Simulation summary

## Si3Ge13 (space group P3m1)
PET-OMat-S (machine-learned potential) results
average volume per atom: 23.1 Å³/atom

## GaTe, sheet, +6% uniaxial strain in its plane, at right angles to a shortest lattice vector, other dimensions held
SevenNet-l3i5 (machine-learned potential) results
energy difference ΔE with respect to the unstrained lattice: 18.85 meV atom⁻¹
σ_2D (uniaxial, tensile positive): 2.649 N/m